- stibioclaudetite (SbAsO3) (P21/c): r2SCAN, on the structure from r2SCAN+rVV10 r2SCAN electronic dielectric constant ε_∞ 4.28